Compound  System  Method  Remark  Result
non-crystalline In–Ga–Zn oxide with [In]:[Ga]:[Zn] = 3:1:2  In atom (bonded to 6 O; 3.98 Å from the defect) at interstitial H (charge -1; as a hydroxyl; nearest metals Ga at 2.4 Å, In at 2.6 Å, Zn at 2.7 Å, In at 2.7 Å and In at 2.9 Å)  r2SCAN  such values missed their lab check, which had only other elements; a learned potential made the glass; metals trap two of the electrons, and in HSE06 such forms are almost never as stable as charge +1; includes a lasting rearrangement of the glass  QCC C_Q for In-115 -139 MHz; EFG asymmetry parameter η 0.53
amorphous InGaZnO4  In atom (bonded to 6 O at 2.16 to 2.23 Å), defect-free, quenched sample 2  LAK on r²SCAN geometries  such values missed their lab check, which had only other elements; a learned potential made the glass; the sign means little, as η is near 1  QCC C_Q for In-115 72 MHz
amorphous ternary oxide containing indium and gallium in a mole ratio of 3 to 1  In atom (bonded to 5 O; to 6 O without the defect; 3.88 Å from the defect) at an O vacancy holding two H (charge 0; as two H on metals; the missing O was bonded to 1 In and 2 Ga; nearest metals Ga at 1.8 Å, In at 2.2 Å, Ga at 2.5 Å, Ga at 2.9 Å and Ga at 3.5 Å)  LAK on r²SCAN geometries  such values missed their lab check, which had only other elements; a learned potential made the glass  QCC C_Q for In-115 197 MHz
amorphous ternary oxide containing indium and zinc in a mole ratio of 1 to 1  In atom (bonded to 6 O; to 5 O without the defect; 3.82 Å from the defect) at an O vacancy (charge +2; the missing O was bonded to 3 In and 1 Zn; nearest metals Zn at 2.1 Å, In at 2.2 Å, In at 2.5 Å, In at 2.7 Å and Zn at 3.4 Å)  HSE06 on r²SCAN geometries  such values missed their lab check, which had only other elements; a learned potential made the glass  QCC C_Q for In-115 -308 MHz
non-crystalline In–Ga–Zn oxide with [In]:[Ga]:[Zn] = 10:1:1  In atom (bonded to 5 O; 2.80 Å from the defect) at interstitial H (charge +1; as a hydroxyl; nearest metals In at 2.7 Å, In at 2.7 Å, In at 2.8 Å, In at 2.8 Å and In at 2.9 Å)  LAK on r²SCAN geometries  such values missed their lab check, which had only other elements; a learned potential made the glass  QCC C_Q for In-115 -213 MHz
non-crystalline In–Ga–Zn oxide with [In]:[Ga]:[Zn] = 2:1:1  In atom (neighbours O at 2.13, 2.20, 2.22, 2.33 and 2.34 Å; H at 1.75 Å; nearest metal Zn at 3.03 Å; 1.75 Å from the defect) at interstitial H (charge -1; as H on metal; nearest metals In at 1.8 Å, Ga at 2.6 Å, Zn at 2.7 Å, Zn at 2.7 Å and In at 2.7 Å)  LAK on r²SCAN geometries  such values missed their lab check, which had only other elements; a learned potential made the glass; usually not the lowest form at this charge; includes a lasting rearrangement of the glass  QCC C_Q for In-115 -396 MHz; EFG asymmetry parameter η 0.57
non-crystalline In–Ga–Zn oxide with [In]:[Ga]:[Zn] = 4:2:3  In atom (bonded to 6 O; 3.96 Å from the defect) at an O vacancy holding one H (charge +1; as H on metal; the missing O was bonded to 1 In, 1 Ga and 1 Zn; nearest metals Ga at 1.8 Å, In at 2.1 Å, Zn at 2.4 Å, In at 3.2 Å and Zn at 3.3 Å)  HSE06 on r²SCAN geometries  such values missed their lab check, which had only other elements; a learned potential made the glass  QCC C_Q for In-115 -113 MHz
non-crystalline In–Ga–Zn oxide with [In]:[Ga]:[Zn] = 4:1:1  In atom (bonded to 5 O; 3.08 Å from the defect) at an O vacancy holding two H (charge 0; as two H on metals; the missing O was bonded to 3 In and 1 Ga; nearest metals In at 2.2 Å, In at 2.2 Å, In at 2.2 Å, Ga at 2.3 Å and In at 3.1 Å)  LAK on r²SCAN geometries  such values missed their lab check, which had only other elements; a learned potential made the glass  QCC C_Q for In-115 -113 MHz
In2O3 in the amorphous state  In atom (bonded to 4 O; to 5 O without the defect; 3.67 Å from the defect) at an O vacancy holding one H (charge +1; as H on metal; the missing O was bonded to 4 In; nearest metals In at 2.0 Å, In at 2.5 Å, In at 2.6 Å, In at 3.0 Å and In at 3.7 Å)  HSE06 on r²SCAN geometries  such values missed their lab check, which had only other elements; a learned potential made the glass  QCC C_Q for In-115 227 MHz
amorphous In-Zn oxide (In:Zn = 5:1)  In atom (bonded to 5 O at 2.03 to 2.18 Å), defect-free, quenched sample 1  HSE06 on r²SCAN geometries  such values missed their lab check, which had only other elements; a learned potential made the glass  QCC C_Q for In-115 -248 MHz
amorphous In-Ga-Zn oxide (In:Ga:Zn = 5:1:3)  In atom (bonded to 5 O; 3.00 Å from the defect) at interstitial H (charge -1; as a hydroxyl; nearest metals Zn at 2.7 Å, In at 2.8 Å, In at 2.8 Å, In at 2.8 Å and Zn at 2.9 Å)  HSE06 on r²SCAN geometries  such values missed their lab check, which had only other elements; a learned potential made the glass; it may ionize in a larger cell; metals trap two of the electrons, and in HSE06 such forms are almost never as stable as charge +1; includes a lasting rearrangement of the glass  QCC C_Q for In-115 -173 MHz
amorphous In-Ga-Zn oxide (In:Ga:Zn = 2:1:2)  In atom (bonded to 6 O; 3.86 Å from the defect) at an O vacancy holding one H (charge +1; as H on metal; the missing O was bonded to 3 In; nearest metals In at 2.1 Å, In at 2.1 Å, In at 2.6 Å, In at 3.3 Å and Zn at 3.5 Å)  HSE06 on r²SCAN geometries  such values missed their lab check, which had only other elements; a learned potential made the glass  QCC C_Q for In-115 -317 MHz
amorphous In-Zn oxide (In:Zn = 2:1)  In atom (bonded to 5 O; to 6 O without the defect; 3.89 Å from the defect) at an O vacancy holding one H (charge +1; as H on metal; the missing O was bonded to 4 In; nearest metals In at 2.1 Å, In at 2.2 Å, In at 2.6 Å, In at 3.0 Å and In at 3.5 Å)  HSE06 on r²SCAN geometries  such values missed their lab check, which had only other elements; a learned potential made the glass  QCC C_Q for In-115 221 MHz
non-crystalline In–Ga–Zn oxide with [In]:[Ga]:[Zn] = 5:1:6  In atom (bonded to 7 O; 3.91 Å from the defect) at an O vacancy holding one H (charge +1; as H on metal; the missing O was bonded to 1 In and 3 Zn; nearest metals Zn at 1.8 Å, In at 2.1 Å, Zn at 2.4 Å, Zn at 2.4 Å and In at 3.6 Å)  r2SCAN  such values missed their lab check, which had only other elements; a learned potential made the glass  QCC C_Q for In-115 209 MHz; EFG asymmetry parameter η 0.24
non-crystalline In–Ga–Zn oxide with [In]:[Ga]:[Zn] = 1:1:2  In atom (with a share of the trapped electrons; neighbours O at 2.16, 2.18, 2.19 and 2.38 Å; nearest metal In at 2.86 Å; 2.07 Å from the defect) at an O vacancy holding one H (charge -1; as H on metal; the missing O was bonded to 1 In, 1 Ga and 2 Zn; nearest metals In at 1.7 Å, In at 2.1 Å, Zn at 2.2 Å, Ga at 2.7 Å and Zn at 3.2 Å)  r2SCAN  such values missed their lab check, which had only other elements; a learned potential made the glass; metals trap two of the electrons, and in HSE06 such forms are almost never as stable as charge +1; includes a lasting rearrangement of the glass  QCC C_Q for In-115 -252 MHz; EFG asymmetry parameter η 0.73
non-crystalline In–Ga–Zn oxide with [In]:[Ga]:[Zn] = 1:2:1  In atom (bonded to 5 O at 2.06 to 2.44 Å), quenched, defect-free, sample ID 1  LAK on r²SCAN geometries  such values missed their lab check, which had only other elements; a learned potential made the glass  QCC C_Q for In-115 -300 MHz
amorphous In-Zn oxide (In:Zn = 1:3)  In atom (bonded to 6 O; 3.69 Å from the defect) at an O vacancy holding one H (charge +1; as H on metal; the missing O was bonded to 2 In and 2 Zn; nearest metals Zn at 1.8 Å, Zn at 2.3 Å, In at 2.5 Å, In at 2.6 Å and Zn at 2.8 Å)  LAK on r²SCAN geometries  such values missed their lab check, which had only other elements; a learned potential made the glass  QCC C_Q for In-115 -154 MHz
amorphous In-Ga oxide (In:Ga = 1:5)  In atom (bonded to 5 O; 3.94 Å from the defect) at an O vacancy holding two H (charge +2; as one H on metal and a hydroxyl; the missing O was bonded to 1 In and 3 Ga; nearest metals Ga at 1.9 Å, Ga at 2.2 Å, Ga at 2.3 Å, In at 2.5 Å and Ga at 3.6 Å)  LAK on r²SCAN geometries  such values missed their lab check, which had only other elements; a learned potential made the glass  QCC C_Q for In-115 320 MHz
amorphous In-Ga-Zn oxide (In:Ga:Zn = 2:2:1)  In atom (bonded to 6 O at 2.08 to 2.35 Å), defect-free, quenched sample 2  HSE06 on r²SCAN geometries  such values missed their lab check, which had only other elements; a learned potential made the glass; the sign means little, as η is near 1  QCC C_Q for In-115 -196 MHz
amorphous In-Ga-Zn oxide (In:Ga:Zn = 3:1:1)  In atom (bonded to 6 O; 3.70 Å from the defect) at interstitial H (charge -1; as H on metal; nearest metals In at 1.9 Å, In at 2.1 Å, In at 2.9 Å, In at 3.2 Å and In at 3.7 Å)  r2SCAN  such values missed their lab check, which had only other elements; a learned potential made the glass; usually not the lowest form at this charge; includes a lasting rearrangement of the glass; the sign means little, as η is near 1  QCC C_Q for In-115 -135 MHz; EFG asymmetry parameter η 1
amorphous In-Ga-Zn oxide (In:Ga:Zn = 1:1:4)  In atom (bonded to 5 O; 3.19 Å from the defect) at an O vacancy holding one H (charge +1; as H on metal; the missing O was bonded to 1 In, 1 Ga and 1 Zn; nearest metals In at 1.8 Å, Zn at 2.5 Å, Ga at 2.6 Å, In at 3.2 Å and Zn at 3.4 Å)  r2SCAN  such values missed their lab check, which had only other elements; a learned potential made the glass  QCC C_Q for In-115 -298 MHz; EFG asymmetry parameter η 0.30
amorphous ternary oxide containing indium and gallium in a mole ratio of 1 to 2  In atom (bonded to 5 O; 3.36 Å from the defect) at an O vacancy holding one H (charge -1; as H on metal; the missing O was bonded to 2 In and 2 Ga; nearest metals Ga at 1.9 Å, Ga at 2.4 Å, In at 2.5 Å, In at 2.6 Å and In at 2.7 Å)  LAK on r²SCAN geometries  such values missed their lab check, which had only other elements; a learned potential made the glass; metals trap two of the electrons, and in HSE06 such forms are almost never as stable as charge +1  QCC C_Q for In-115 290 MHz
non-crystalline In–Ga–Zn oxide with [In]:[Ga]:[Zn] = 3:2:1  In atom (bonded to 6 O; 3.69 Å from the defect) at an O vacancy holding two H (charge +2; as one H on metal and a hydroxyl; the missing O was bonded to 2 In and 1 Zn; nearest metals In at 1.9 Å, Zn at 2.3 Å, In at 2.6 Å, Ga at 2.9 Å and Ga at 3.3 Å)  r2SCAN  such values missed their lab check, which had only other elements; a learned potential made the glass  QCC C_Q for In-115 -156 MHz; EFG asymmetry parameter η 0.51
amorphous ternary oxide containing indium and gallium in a mole ratio of 1 to 1  In atom (bonded to 5 O; 2.86 Å from the defect) at interstitial H (charge +1; as a hydroxyl; nearest metals Ga at 2.4 Å, In at 2.7 Å, Ga at 2.8 Å, In at 2.9 Å and In at 3.1 Å)  HSE06 on r²SCAN geometries  such values missed their lab check, which had only other elements; a learned potential made the glass; includes a lasting rearrangement of the glass  QCC C_Q for In-115 323 MHz